{"compound": "Mg4CdBeS3Te3", "space_group": "Cm", "method": "r2SCAN", "electron band mass [m_0]": 0.28}
{"compound": "BaBi2O4", "space_group": "#12", "method": "MS0", "electron band mass [m_0]": 0.42}
{"compound": "TaPtAl", "space_group": "F-43m", "method": "r2SCAN", "electron band mass [m_0]": 0.18}
{"compound": "SrGeOSe2", "space_group": "#19", "method": "r2SCAN", "electron band mass [m_0]": 0.36}